Computed values

HSE12s predicts that Co1 Cu1 Sn4(101) in P4/mmm (7.2-Å-thick slab) has a density of states within about 0.2 eV of the Fermi level of 0.325 states/eV per atom.
DFT-HSE06 gives As2 Fe1 Nb6(10-10) in P-62m (12.2-Å-thick slab) a density of states within about 0.2 eV of the Fermi level of 0.450 states/eV per atom.